Computed values

Al(CH$_{3}$)$_{2}$ adsorbed on the mixed aluminum/rhodium-terminated (110) face of RhAl already covered with 3.0 CH$_{2}$CHCH$_{2}$ species per square nanometer, in-plane cell area 1.01 nm²
functional: rev-vdW-DF2
shortest bond from adsorbate Al to surface Rh: 2.62 Å
shortest bond from adsorbate Al to surface Al: 3.00 Å
Al-C bond length within the adsorbate: 2.00 Å
longest C-H bond length within the adsorbate: 1.11 Å